Compound & Symmetry & System & Theory & Remark & Result \\
\hline
K3CoO2 & Pnma & - & DFT-r2SCAN & - & nearest neighbours (Co–O) 1.74 Å; nearest neighbours (K–O) 2.64 Å \\
ordered Ba$_{0.75}$Sr$_{0.25}$S & Cmmm, #65 & 600 K & r²SCAN+rVV10 & - & cubic forces at classical thermal displacements percent of harmonic 27; four phonon percent of heat carrying phonons scattering 12; tunnelling percent of conductivity 6 \\
K$_3$SbSeS$_3$ & R3c, #161 & - & r²SCAN+rVV10 & - & rms displacement along one axis at 298 K (K) 0.192 Å; rms displacement along one axis at 298 K (Sb) 0.131 Å; rms displacement along one axis at 298 K (Se) 0.161 Å; rms displacement along one axis at 298 K (S) 0.153 Å \\
Cu$_2$CdSiTe$_2$Se$_2$ & Fmm2, #42 & - & DFT-r2SCAN & - & band edge's slope at 300 K (conduction edge at a fixed lattice) -0.13 meV/K; band edge's zero point shift (conduction edge at a fixed lattice) -18 meV; band edge's shift at 300 K (conduction edge at a fixed lattice) -47 meV \\
CaAs$_2$O$_6$ & P-31m, #162 & n-type carriers & HSE06 + spin-orbit coupling & - & Seebeck coefficient at 600 K (doping 1e+18 per cm³) -487 μV/K; Seebeck coefficient at 600 K (doping 1e+19 per cm³) -292 μV/K; Seebeck coefficient at 600 K (doping 1e+20 per cm³) -120 μV/K \\
ZnFe$_2$F$_6$ & P4$_2$/mnm, #136 & 300 K & r²SCAN+U & - & lattice thermal conductivity within one 100 nm grain (a) 5.0 W/(m K); lattice thermal conductivity within one 100 nm grain (b) 5.0 W/(m K); lattice thermal conductivity within one 100 nm grain (c) 6.1 W/(m K) \\
alpha-Al$_4$SiC$_4$ & - & - & r²SCAN + spin-orbit coupling & - & undoped Seebeck coefficient with scattering by density of states (900 K) -818 μV/K \\
MgCdSe2 & I-42d & at 300 K & r²SCAN+rVV10 & - & cubic forces at classical thermal displacements percent of harmonic 23; four phonon percent of heat carrying phonons scattering 20; tunnelling percent of conductivity 2 \\
MgSnTeO6 & P-31c & at 300 K & DFT-r2SCAN & - & lattice thermal conductivity (a) 11 W/(m K); lattice thermal conductivity (b) 11 W/(m K); lattice thermal conductivity (c) 4.4 W/(m K) \\
ZrSnO$_4$ & C2/c, #15 & free holes & r²SCAN + spin-orbit coupling & - & highest power factor over relaxation time (300 K) 11 ×10¹⁰ W/(m K² s); highest power factor over relaxation time (600 K) 32 ×10¹⁰ W/(m K² s); highest power factor over relaxation time (900 K) 42 ×10¹⁰ W/(m K² s) \\
ordered Hg$_{0.5}$Cd$_{0.5}$S & Pna2$_1$, #33 & - & r²SCAN+rVV10 & - & vibrational free energy (50 K) 28 meV/atom; vibrational free energy (100 K) 20 meV/atom; vibrational free energy (200 K) -6 meV/atom; vibrational free energy (298 K) -43 meV/atom; vibrational free energy (600 K) -199 meV/atom; vibrational free energy (1000 K) -465 meV/atom \\
orthorhombic Gd$_2$TiO$_5$ & - & 300 K & DFT-r2SCAN & - & median free path (heat carriers) 10 nm; median speed (heat carriers) 2.4 km/s; median lifetime (heat carriers) 5.7 ps \\
CsCu2Sc3Te6 & C2/m & electrons & r²SCAN + spin-orbit coupling & The undoped crystal's own electrons and holes change the coefficient by 10 μV/K or more up to 10¹⁹ per cm³ at 300 K, up to 10²⁰ at 600 K and up to 10²⁰ at 900 K, and the second set's often at heavier doping and lower temperature too. Those values, of which some even have their sign reversed, hang on the gap, and on giving electrons and holes the same relaxation time. r2SCAN usually makes a gap too narrow. HSE06 gives these bands a gap of 0.47 eV & Seebeck coefficient at 300 K (doping 1e+18 per cm³) 6 μV/K; Seebeck coefficient at 300 K (doping 1e+19 per cm³) -248 μV/K; Seebeck coefficient at 300 K (doping 1e+20 per cm³) -170 μV/K; Seebeck coefficient at 300 K (doping 1e+21 per cm³) -45 μV/K \\
AgAuAl2O4 & P-6m2 & - & DFT-r2SCAN & - & highest mode slope 4.6 cm-1/GPa; highest mode Gruneisen parameter 1.04; least Gruneisen parameter of modes from 50 cm-1 -2.9; bulk modulus 181 GPa \\
Cu$_2$Ga$_2$TeS$_3$ & C2, #5 & - & DFT-r2SCAN & - & largest shear thickness coupling k2 0.0 %; largest clamped film e31f 0.05 C/m²; largest harvesting figure 0 GPa \\
BaCaAgBi & F-43m & - & r²SCAN+rVV10 & - & vibrational free energy (50 K) 12 meV/atom; vibrational free energy (100 K) 2 meV/atom; vibrational free energy (200 K) -34 meV/atom; vibrational free energy (298 K) -82 meV/atom; vibrational free energy (600 K) -274 meV/atom; vibrational free energy (1000 K) -589 meV/atom \\
ordered Hf$_{0.125}$Ti$_{0.875}$N & Fm-3m, #225 & - & DFT-r2SCAN & - & mean phonon frequency (Hf) 160 cm-1; mean phonon frequency (Ti) 243 cm-1; mean phonon frequency (N) 527 cm-1 \\
Ca$_4$PtO$_6$ & R-3c, #167 & n-type carriers & r²SCAN + spin-orbit coupling & - & Seebeck coefficient at 900 K (doping 1e+18 per cm³) -840 μV/K; Seebeck coefficient at 900 K (doping 1e+19 per cm³) -641 μV/K; Seebeck coefficient at 900 K (doping 1e+20 per cm³) -443 μV/K; Seebeck coefficient at 900 K (doping 1e+21 per cm³) -245 μV/K \\
copper cadmium germanium selenide & Pc, #7 & n-type carriers & r²SCAN + spin-orbit coupling & The undoped crystal's own electrons and holes change the coefficient by 10 μV/K or more up to 10¹⁸ per cm³ at 600 K and up to 10¹⁹ at 900 K, and the second set's often at heavier doping and lower temperature too. Those values hang on the gap, and on giving electrons and holes the same relaxation time. r2SCAN usually makes a gap too narrow. HSE06 gives these bands a gap of 0.85 eV & highest power factor over relaxation time (with a coefficient of at least 100 microvolt per K, 300 K) 0.76 ×10¹⁰ W/(m K² s); highest power factor over relaxation time (with a coefficient of at least 100 microvolt per K, 600 K) 2.4 ×10¹⁰ W/(m K² s) \\
cesium beryllium phosphate & Pnma, #62 & - & DFT-r2SCAN & - & formation energy -2.69 eV/atom \\
Ba$_2$ZrTiN$_4$ & P4mm, #99 & 600 K & DFT-r2SCAN & - & frequency below which heat is carried (50%) 60 cm-1; frequency below which heat is carried (90%) 428 cm-1 \\
BeGeN$_2$ & Pna2$_1$, #33 & - & DFT-r2SCAN & signs depend on the cell's orientation & piezoelectric stress coefficient (e15) -0.08 C/m²; piezoelectric stress coefficient (e24) -0.05 C/m²; piezoelectric stress coefficient (e31) -0.12 C/m²; piezoelectric stress coefficient (e32) -0.20 C/m²; piezoelectric stress coefficient (e33) 0.28 C/m² \\
Cu2ZnSiTe2Se2 & C2 & holes & HSE06 + spin-orbit coupling & - & highest power factor over relaxation time (with a coefficient of at least 100 microvolt per K, 300 K) 6.3 ×10¹⁰ W/(m K² s); highest power factor over relaxation time (with a coefficient of at least 100 microvolt per K, 600 K) 28 ×10¹⁰ W/(m K² s) \\
SrAlB$_3$O$_7$ & Cmme, #67 & free holes & HSE06 + spin-orbit coupling & - & Seebeck coefficient at 300 K (doping 1e+18 per cm³) 644 μV/K; Seebeck coefficient at 300 K (doping 1e+19 per cm³) 447 μV/K; Seebeck coefficient at 300 K (doping 1e+20 per cm³) 260 μV/K; Seebeck coefficient at 300 K (doping 1e+21 per cm³) 122 μV/K \\